HSE06 gives missing O atom with H added, near the boundary of amorphous HfO<sub>2</sub> on amorphous InGaZnO<sub>4</sub> (within non-crystalline InGaZnO<sub>4</sub>, 2.0 Å from interface no. 2) (remark: one site in one model; a nearby site is lower; a lower state of another sort isn't counted; a lower structure may be missing; the passivant doesn't stay bonded at the defect; includes a wider rearrangement of the stack; its depth differs with its charge; not checked against measurements) an E<sub>B</sub>, positive when bound, relative to interstitial H 5.8 Å deep in amorphous InGaZnO<sub>4</sub>, E<sub>F</sub> = E<sub>VBM</sub> of amorphous InGaZnO<sub>4</sub> of -0.34 eV, a binding energy (positive if bound) relative to interstitial H 5.8 Å into the amorphous InGaZnO<sub>4</sub>, Fermi level at mid-gap of amorphous InGaZnO<sub>4</sub> of -0.34 eV and an E<sub>bind</sub> (> 0 if bound) relative to interstitial H 5.8 Å into amorphous InGaZnO<sub>4</sub>, E<sub>F</sub> at CBM (a-InGaZnO<sub>4</sub>) of -0.34 eV.